First-principles data

Crystal; Case; Functional; Remark; Equilibrium trap charge state with EF at Ev of a-In3GaZn2O8 [e]; Equilibrium defect charge in the n-type limit, EF = EC of amorphous In3GaZn2O8 [e]
substitutional W on an In site with added H near the amorphous HfO2/amorphous In3GaZn2O8 interface; 3.0 angstroms inside the In3GaZn2O8 (amorphous) from interface 1; HISS; "one site in one model; shallow levels aren't counted; the passivant doesn't stay bonded at the defect"; 4; 1
W_In point defect close to the interface of amorphous Al2O3 on amorphous In3GaZn2O8; 6.5 angstroms inside the In3GaZn2O8 (amorphous) from interface 1; TASK; "one site in one model; shallow levels aren't counted"; 3; 2